Computed values

B2 PdAl (Pm-3m), (110) surface, ending in PdAl over PdAl | r²SCAN | E_vac − E_F 4.8 eV
Ag2TeSe3 (Cc), (001) surface, ending in half a plane of Se over Ag2Te | r²SCAN+rVV10 | E_vac − E_F 5.0 eV
LaNiPdSi2 (I-4m2), (101) surface, ending in Pd over Si | r²SCAN | E_vac − E_F 4.8 eV
hexagonal Rh₆MgAs₄ (P6̄m2), (101̄1) surface plane, terminated by half a plane of Rh, with Mg beneath | r²SCAN | E_vac − E_F 4.0 eV